Simulation summary

formula & space group & system & functional & net magnetic moment μ [μ_B/atom] \\
\hline
RbBe3MnF9 & P-6c2 & - & r²SCAN & 0.36 \\
Ti3ReS8 & P-6m2 & - & PBE+D3(BJ) & 0.01 \\
LaCrIr & P21 & - & GGA-PBE & 0.00 \\
ordered CoW0.5Mo0.5O4 & P2 & - & HSE03 & 0.50 \\
PdCo2 & Immm & - & GGA-PBEsol & 1.25 \\
NiBrI & - & 2D slab, on the lattice of NiClI & HSE & 0.66 \\
HfFeCoNi & Pmm2 & - & GGA-PBEsol & 0.90 \\
VSSe & P63mc & on the lattice of SnSSe & SCAN & 0.34 \\
Zn2V2Ta2O9 & P-3c1 & - & PBE+U & 0.00 \\
rhombohedral NdOF & - & -1.5% biaxial strain in the (0001) plane & GGA-PBEsol & 1.00 \\
CoAg & P-3m1 & on the lattice of CoCu & GGA-PBE & 0.78 \\
Ag2CoFeF7 & Ima2 & - & PBE+U & 0.18 \\